compound & symmetry & system & method & remark & result \\
\hline
CoIr2 & P-3m1 & (0001) surface, 6.4 Å film & RPBE & - & DOS within ~0.2 eV of E$_{F}$ 1.558 states/eV per atom; spin polarization P close to the Fermi level 17.98 %; maximum local spin moment 1.873 μB \\
MoRu2Al & Fm-3m & - & PBE & - & DOS within ~0.2 eV of E$_{F}$ 0.898 states/eV per atom; ⟨v$_{F}$⟩ 2.521 10⁵ m/s \\
tetragonal Ge2 W1(001) surface & I4/mmm & 8.2 Å film & PW91 & - & DOS within ~0.2 eV of E$_{F}$ 0.630 states/eV per atom \\
monoclinic Pd1 S3 Se3 Ta2 & Cm & free-standing 2D crystal, 2 layers & LDA & - & DOS within ~0.2 eV of E$_{F}$ 0.150 states/eV per atom \\
tetragonal Co2 Ni1 Si6(100) surface & I4/mmm & 3.8 Å film & PBEsol & doubtful & DOS within ~0.2 eV of E$_{F}$ 0.512 states/eV per atom \\
PtAu & P-6m2 & (11-20) surface, 7.0 Å film & WC & doubtful & DOS within ~0.2 eV of E$_{F}$ 0.750 states/eV per atom \\
VO$_{2}$(B) & - & (001) face, 12.3 Å film & revPBE & - & DOS within ~0.2 eV of E$_{F}$ 0.439 states/eV per atom; spin polarization P close to the Fermi level 99.89 %; maximum local spin moment 1.322 μB \\
orthorhombic Al1 Bi1 Ni2 & Pmn2$_{1}$ & - & RPBE & - & DOS within ~0.2 eV of E$_{F}$ 0.533 states/eV per atom \\
L11 PtCu & R-3m & (11-20) surface, 8.1 Å film & PBEsol & - & DOS within ~0.2 eV of E$_{F}$ 0.825 states/eV per atom \\
orthorhombic C1 Mo2 N1 Ti2 & Imm2 & - & PBEsol & - & DOS within ~0.2 eV of E$_{F}$ 0.739 states/eV per atom \\
hexagonal Hf1 N2 W1(11$\bar{2}$0) surface & P$\bar{6}$m2 & 7.3 Å film & r2SCAN & - & DOS within ~0.2 eV of E$_{F}$ 0.540 states/eV per atom \\
Hf2Al3 & Fdd2 & (100) surface, 4.7 Å film & PBEsol & - & DOS within ~0.2 eV of E$_{F}$ 0.818 states/eV per atom \\
trigonal C1 Hf1 N2 Ti2(10$\bar{1}$0) surface & P$\bar{3}$m1 & 8.0 Å film & PBEsol & - & DOS within ~0.2 eV of E$_{F}$ 0.403 states/eV per atom \\
B2 RhAl(110) surface & Pm$\bar{3}$m & 12.7 Å film & WC & - & DOS within ~0.2 eV of E$_{F}$ 0.329 states/eV per atom \\
Co2Cu3 & Immm & (001) surface, 6.1 Å film & PBEsol & - & DOS within ~0.2 eV of E$_{F}$ 0.862 states/eV per atom; spin polarization P close to the Fermi level -61.10 %; maximum local spin moment 1.674 μB \\
orthorhombic C3 Nb1 Ta2(001) surface & Immm & 14.1 Å film & r2SCAN & - & DOS within ~0.2 eV of E$_{F}$ 0.372 states/eV per atom \\
PdAu & R-3m & (11-20) surface, 5.6 Å film & rSCAN & doubtful & DOS within ~0.2 eV of E$_{F}$ 0.906 states/eV per atom \\
cubic ordered Mg$_{0.75}$Cd$_{0.25}$(111) surface & Pm$\bar{3}$m & 12.7 Å film & PBEsol & - & DOS within ~0.2 eV of E$_{F}$ 0.463 states/eV per atom \\
rhombohedral Al2 Ga2 Pt1 Zn1 & R3m & - & PBEsol & - & DOS within ~0.2 eV of E$_{F}$ 0.325 states/eV per atom \\
Ni2CuSn & Ama2 & - & r2SCAN & - & DOS within ~0.2 eV of E$_{F}$ 0.553 states/eV per atom \\
body-centered cubic Mo(110) surface & - & 11.2 Å film & LDA & - & DOS within ~0.2 eV of E$_{F}$ 0.793 states/eV per atom \\
Cu3Al2 & - & (001) film, about 8 Å thick ({210} on the underlying cubic axes) & PBEsol & - & DOS within ~0.2 eV of E$_{F}$ 0.340 states/eV per atom \\
tetragonal Al1 Co1 Cu1 Ti1(110) surface & P4mm & 9.9 Å film & PBE & - & DOS within ~0.2 eV of E$_{F}$ 0.770 states/eV per atom \\
Cu & Fm-3m & (001) surface, 14.3 Å film & PBE & - & DOS within ~0.2 eV of E$_{F}$ 0.284 states/eV per atom \\